{"compound": "Hf(OiPr)4 adsorbed on amorphous SiO2 with 4.1 Si-CH3 per nm²", "system": "coverage 0.34 per nm², intact", "method": "HSE06-D3//r2SCAN+rVV10", "remark": "not checked against measurements; one small patch, and a learned potential made the glass; counts from the monomer, though the vapour can be largely dimers; at best metastable, as a reacted form is lower in r2SCAN+rVV10", "adsorption energy (negative if bound) [eV]": -1.05}